Computed values

DFT-PBE predicts that BaSr3Zr4O12 [Pm] has a mean atomic volume of 14 Å^3/atom.
PBE0@PBE predicts that a 2D sheet of InGaSSe [R3m] (3 layers) (remark: doubtful) has an ionization potential (IP) of 6.4 eV.
DFT (LDA) gives a (010)-oriented surface of TiGeSi [C2/c] (4.2 Å film) a N(E) within ~0.2 eV of EF of 0.774 states/eV per atom.
DFT-PBEsol gives a sheet of Ge3H an ionization potential (IP) of 4.5 eV.
DFT-PBEsol gives Ga4AlAs3PSb [Cm] a heat of formation of -0.3 eV/atom.
DFT-PBE predicts that a (001)-oriented surface of W5Mo2 [C2/m] (10.5 Å film) has a workfunction of 3.9 eV.
PET-OMat-S (machine-learned potential) predicts that MgHg2ZnTe4 [I-4] has a C44 of 21.32 GPa and a maximum zone-centre vibrational frequency of the computational cell of 242.4 1/cm.
DFT-PBEsol gives a (11-20)-oriented surface of CoCu [P-6m2] (4.9 Å film) a mean nearest-neighbour (NN) spacing of 2.349 Å, a slab thickness d between the centres of the outermost atoms of 3.627 Å and a minimum interatomic distance of 2.301 Å.
DFT-PBEsol predicts that a neutral P vacancy in In4N3P [P-43m] (32-atom cell, from the pure elements) has an E_form of 0.9 eV.
DFT-r2SCAN predicts that a (11-20)-oriented surface of InGaNAs [R3m] (3.7 Å film) has an ionization potential (IP) of 5.4 eV.
DFT-PBEsol gives PtCo2Si6 [Immm] a N(E) within ~0.2 eV of EF of 0.300 states/eV per atom.
rVV10 gives a 2D sheet of NbW2S6 [Cm] (1 layer) an energy of cleavage of 0.5 J/m2.